When orthorhombic Ba₃CaCo₂Na₂N₂ in No. 69 is calculated with AM05 (remark: doubtful: it includes the strain energy of another functional's geometry), the energy of mixing from Ba2CoNaN and Ca2CoNaN in the P4/mmm structure is 28.19 meV/atom.